Simulation summary

crystal	space group	system	functional	remark	result	experimental value
TeSe	P3_221	P-on-Se substitution (P_Se), biaxial ε∥ = +1.6% on (0001), doping level 1/12	PBE+D3(BJ)	-	lattice constant a 4.234 Å; lattice constant c 10.80 Å; mean distance from the doped site to its 2 nearest neighbours 2.570 Å; change in volume per atom -1.766 %	-
Zr2AlAsTe2	P-4m2	Ge-on-As substitution (Ge_As), x_Ge = 12.5%	PBE+D3(BJ)	-	lattice constant a 3.828 Å; lattice constant c 8.645 Å; mean distance from the doped site to its 8 nearest neighbours 2.784 Å; change in volume per atom 0.010 %	-
WMo3Se2Te6	-	two-dimensional structure	rVV10	-	lattice constant a 3.481 Å; lattice constant b 6.298 Å; height between the outermost atoms 10.97 Å	-
CrGaO3	R3c	Ge-on-Ga substitution (Ge_Ga), x_Ge = 12.5%	r2SCAN	-	lattice constant a 5.017 Å; lattice constant c 13.53 Å; mean distance from the doped site to its 6 nearest neighbours 1.933 Å; change in volume per atom 0.708 %	-
ZrSn2S5Se	P3m1	-	PBE+D3(BJ)	-	lattice constant a 3.685 Å; lattice constant c 17.46 Å	-
GeSi5N8	Pm	S-on-N substitution (S_N) (site 8 of 8), 1 in every 16 substituted	PBE	-	lattice constant a 7.887 Å; lattice constant b 3.007 Å; lattice constant c 7.817 Å; mean distance from the doped site to its 3 nearest neighbours 2.177 Å; change in volume per atom 4.992 %	-
Ti5Nb2N7	C2/m	-	PBE	-	lattice constant a 10.10 Å; lattice constant b 3.036 Å; lattice constant c 9.124 Å	-
In2GaAlN4	Cm	-	PBE	-	lattice constant a 12.51 Å; lattice constant b 3.367 Å; lattice constant c 11.66 Å	-
TiPt3SSe7	Pm	Te-on-Se substitution (Te_Se) (site 2 of 7), 1 in every 14 substituted	r²SCAN+D3(BJ)	-	lattice constant a 6.245 Å; lattice constant b 3.667 Å; lattice constant c 11.38 Å; mean distance from the doped site to its 3 nearest neighbours 2.613 Å; change in volume per atom 1.014 %	-
beta-Nb2N	-	-	PBEsol	-	lattice constant a 5.266 Å; lattice constant c 4.946 Å	a = 5.267, c = 4.988 Å (β)
Ge5Si2C	P3m1	-	LDA	-	lattice constant a 3.755 Å; lattice constant c 12.36 Å; density 4.746 g/cm³; mean distance to the nearest neighbour 2.216 Å; shortest distance between two atoms 1.878 Å	-
VMoS2Te2	P-6m2	As-on-S substitution (As_S), x_As = 12.5%	PBE+D3(BJ)	-	lattice constant a 3.347 Å; lattice constant c 12.50 Å; mean distance from the doped site to its 3 nearest neighbours 2.461 Å; change in volume per atom 2.749 %	-
TiSiC2	R3m	Hf-on-Ti substitution (Hf_Ti), at a (0001) biaxial strain of -1% (ordered structure's axes), site fraction 1/16	PBEsol	-	lattice constant a 3.138 Å; lattice constant c 16.14 Å; mean distance from the doped site to its 4 nearest neighbours 2.107 Å; change in volume per atom 0.398 %	-
Fe5Pt2Ni3	P4/mmm	-	PBEsol	-	lattice constant a 2.592 Å; lattice constant c 17.74 Å	-
Mo3ReS8	Pmm2	Cr-on-Mo substitution (Cr_Mo) (site 3 of 3), 1 in every 6 substituted	PBE+D3(BJ)	doubtful	lattice constant a 3.116 Å; lattice constant b 12.03 Å; lattice constant c 5.423 Å; mean distance from the doped site to its 6 nearest neighbours 2.318 Å; change in volume per atom -1.292 %	-
RbAgO	I4/mmm	Co-on-Ag substitution (Co_Ag), 1 in every 12 substituted	PBEsol	-	lattice constant a 9.900 Å; lattice constant c 5.782 Å; mean distance from the doped site to its 2 nearest neighbours 1.750 Å; change in volume per atom -0.931 %	-